{"formula": "amorphous InGaZnO4", "case": "O atom (bonded to 3 In and 1 Ga; 3.47 Å from the defect) at interstitial H (charge +1; as a hydroxyl; nearest metals In at 2.5 Å, In at 2.7 Å, Ga at 2.7 Å, Ga at 2.9 Å and In at 3.1 Å)", "xc": "r²SCAN", "remark": "not checked against measurements; a learned potential made the glass; without the cell's charged background, about 0.2 eV higher per unit of positive charge; with the core hole its sign may differ", "initial-state ΔBE(O 1s) vs. the O mean in the defect-free film [eV]": 0.01, "initial-state contribution to the O 1s binding energy shift, referenced to the same atom with no defect present [eV]": 0.19}